At the PBEsol level, the (11-20) surface of Ca2SbBr (P-6m2) (7.9 Å film) shows a mean NN distance of 2.981 Å, a slab thickness between the outermost nuclei of 5.671 Å and a smallest interatomic separation of 2.967 Å.
According to PBE, the (010) facet of chalcostibite CuSbS₂ (7.7 Å film) has a mean NN distance of 2.305 Å, a slab thickness between the outermost nuclei of 6.378 Å and a smallest interatomic separation of 2.240 Å.